Simulation summary

Within ωB97M-V//ωB97X-D3(BJ), gaseous GaH2Et (name: ethyldihydridogallium) is found to have a carbon 2p content of the orbital vacated by vertical electron removal of 53 %, a hydrogen 1s content of the orbital vacated by vertical electron removal of 27 %, a gallium 4p content of the orbital vacated by vertical electron removal of 15 % and a root-mean-square radius of the orbital emptied on vertical ionisation of 1.9 Å. Within ωB97M-V//ωB97X-D3(BJ), gaseous GaF3(C2H4) (name: (ethylene)trifluorogallium) is found to have a carbon 2p content of the orbital vacated by vertical electron removal of 68 %, a fluorine 2p content of the orbital vacated by vertical electron removal of 27 % and a root-mean-square radius of the orbital emptied on vertical ionisation of 1.8 Å.